First-principles data

Within r2SCAN with HSE06 band edges, O vacancy in Ca2Hf7O16 (R-3) (site 6c at 0 0 0.43) (remark: further charges may be stable) is found to have an emission width at 300 K (hole capture at charge 0) of 0.66 eV.
The (001) surface of La3AlCrS7 (P21) (ending in S over S and La) was studied in DFT-r2SCAN, where its outer atoms move out from slab middle (S) equals -0.18 Å.
A chemically disordered alloy of ZnS0.033O0.967 (P63mc) was studied in DFT-HSE06, where its calculated band gap with spin-orbit coupling equals 2.45 eV and its calculated gap bowing equals 2.79 eV.
Within r2SCAN+rVV10, the (001) surface plane of tetragonal GaAlSb2 (I-42d) (terminated by a half-occupied layer of Sb over GaAl) is found to have an outer atoms move out from slab middle (Sb) of 0.10 Å.
Within DFT-r2SCAN, the (001) surface plane of tetragonal BaNiSn3 (I4mm) (terminated by Ni over 2 Sn) is found to have a work function of 4.60 eV.
Within PBE0, S on O's site next to interstitial H in β-Ga2O3 (C2/m) is found to have a binding energy (positive if they attract) (S_O(+2) + H_i(+1) → S_O–H_i(+3)) of -0.52 eV and a binding energy (positive if they attract) (S_O(0) + H_i(+1) → S_O–H_i(+1)) of 0.01 eV.
Within r2SCAN+rVV10, the (10-1) surface plane of monoclinic TcSbO2F8 (P21/c) (terminated by O (out of OF2) over O, F (out of OF2), Tc (out of TcF), 2 F, F, 2 F, F (out of TcF), OF (out of OF2), Sb, O, Sb, 2 F (out of OF2) and TcF) is found to have a surface energy of 0.22 J/m2.
A Li dopant on a Hg site in cubic HgCd7Te8 (F-43m) (in the growth that favours it most) was studied in r2SCAN+rVV10 with HSE06 band edges, where its formation energy with Fermi level at valence band top (charge +1) equals 1.27 eV, its formation energy with Fermi level at valence band top (charge 0) equals 0.82 eV and its formation energy with Fermi level at valence band top (charge -1) equals 0.88 eV.